Crystal  Space group  Method  Theoretical widest DOS gap near the Fermi level EF [eV]  Theoretical occupied-unoccupied gap [eV]
Zn4S3Te  Cm, No. 8  HSE06  1.853  1.853